## MgRu<sub>2</sub>Te<sub>5</sub> (space group Imm2, orthorhombic)
r²SCAN+rVV10 results
volume: 23.9 Å³/atom

## CBi<sub>2</sub> (space group P4/mmm, tetragonal)
r²SCAN+rVV10 results
formation energy per atom: 0.34 eV per atom

## Ti<sub>3</sub>Fe<sub>3</sub>GaSi<sub>2</sub> (space group P-62m, hexagonal)
DFT-r2SCAN results
crystallographic density D<sub>x</sub>: 5.92 g cm⁻³
energy relative to the most stable decomposition products: 48 meV/atom
crystal binding energy relative to isolated atoms: 4.99 eV per atom
electronic DOS g(E<sub>F</sub>): 0.45 per eV per atom

## TiRe (space group Pm-3m)
DFT-r2SCAN results
magnetic moment per atom: 0.00 μB/atom

## SrGdMnRhO<sub>6</sub> (space group P2<sub>1</sub>, monoclinic)
r²SCAN+U results
volume: 11.5 Å³/atom

## B<sub>3</sub>NO<sub>6</sub> (space group P1, triclinic), start: HSE06
GW (G0W0@HSE06) results
calculated band gap E<sub>g</sub>: 5.82 eV

## CaCdVO<sub>3</sub>Te (space group P2<sub>1</sub>, monoclinic)
r²SCAN+rVV10 results
crystallographic density D<sub>x</sub>: 5.13 g cm⁻³
energy relative to the most stable decomposition products: 80 meV/atom
crystal binding energy relative to isolated atoms: 5.06 eV per atom
electronic DOS g(E<sub>F</sub>): 0.10 per eV per atom

## Mn3CoSb5 (space group P63/mmc)
r²SCAN+rVV10 results
formation energy per atom: -0.15 eV per atom